Calculated properties

compound & theory & remark & log10(k$_∞$/cm³ molecule⁻¹ s⁻¹) at 100 °C & log10(k$_∞$/cm³ molecule⁻¹ s⁻¹) at 200 °C & log10(k$_∞$/cm³ molecule⁻¹ s⁻¹) at 300 °C & log10(k$_∞$/cm³ molecule⁻¹ s⁻¹) at 400 °C \\
\hline
gas-phase ligand exchange MoCp(CO)2(NO) + Al(CH3)3 → Mo(CH3)(CO)2(NO) + Al(CH3)2Cp & transition-state theory with Eckart tunneling on PBE0-D3(BJ)//ωB97X-D3(BJ) (ωB97X-V for some structures) & not checked against measurements & -41.2 & -35.7 & -32.2 & -29.6 \\